DFT results

TaNbN (P4/nmm), (100) surface, 7.8 Å film by GGA-PBEsol → theoretical band gap 0.00 eV
Mo₅W₂, (0001) slab, ~13 Å slab cut parallel to the {111} planes of the cubic parent structure by GGA-PBE → theoretical band gap 0.00 eV
O₆PbSnTiZr (R3m) by r2SCAN0 → theoretical band gap 4.14 eV
GeO₄Ti (P6₃mc) by GW (G₀W₀@PBE) → theoretical band gap 6.98 eV